Simulation summary

formula; symmetry; system; method; remark; result
aluminum (100) surface, bare before adsorption, with 9.4 × 10¹⁴ O atoms/cm² adsorbed; -; removal of one surface atom as Al(g), cell area 1.27 nm²; rev-vdW-DF2//r2SCAN+rVV10; "not checked against measurements; a rebuilt layer, which a real surface needn't reach; an upper bound"; ΔE_rem (minimum over sites found, any ligands supplied by the surface) 4.59 eV
α-AlF3(01-12), 5c site; -; ligand transfer F* + HCOOH → HCOO* + HF, which hands HCOO to a top Al atom (originally bonded to 5 F), cell area 1.92 nm²; ωB97M-V//r2SCAN+rVV10; not checked against measurements; "E_ads before reaction (negative = bound) -2.10 eV; energy change of reaction, separated reactants to products after desorption -1.13 eV; reaction energy from the separated reactants to the adsorbed products, before desorption -2.04 eV; ΔE_des of the gaseous product 0.91 eV"
fluorinated wz-ZnO(10-10), 11.9 F nm⁻²; -; reaction Zn* + 2 F* + NH3(g) → Zn vacancy + ZnF(NH2)(g) + HF(g) at a top Zn atom (originally bonded to 4 F and 1 O), cell area 1.34 nm²; r2SCAN+rVV10; "this method missed its lab check on which materials etch; the surface is metastable, as it has a lower form"; overall reaction energy, normalised to the number of atoms removed 3.22 eV
the gas-phase dissociative electron attachment e⁻ + BBrI → BBr⁻ + I; -; -; B2GP-PLYP-D3(BJ)//ωB97X-D3(BJ); not checked against measurements; thermochemical threshold at 0 K 1.87 eV
hexafluorobutadiene adsorbed on amorphous HfO2 with 6.7 OH per nm²; -; molecular adsorbate, areal density 0.84 nm⁻²; r2SCAN+rVV10; "not checked against measurements; one small patch, and a learned potential made the glass"; ΔE_ads (negative means binding) -0.86 eV
gaseous RuI2(CO)4; -; name: tetracarbonyldiiodoruthenium; ωB97X-D3(BJ); -; "q_Hirshfeld(Ru) 0.25 e; Hirshfeld atomic charge of each I -0.22 e; least positive Hirshfeld partial charge among the CO ligands 0.03 e; maximum Hirshfeld ligand charge q_max(CO) 0.06 e"
ZnInGaO4; R3m; Zr on Ga's site; HSE06 + a hydrogenic model with r2SCAN's band mass; "less sure for a partly filled d or f shell; the host's gap may be too narrow; this method missed its lab check"; "transition level ε(0/+) measured from the VBM 3.01 eV; transition level ε(0/+) measured down from the CBM 0.03 eV"
N on O's site in amorphous In-Ga-Zn oxide (In:Ga:Zn = 2:1:2); -; charge 0, with N bonded to Zn at 1.97 Å, In at 2.13 Å, In at 2.13 Å; r²SCAN; a learned potential made the glass; q_Bader of that N -1.12 e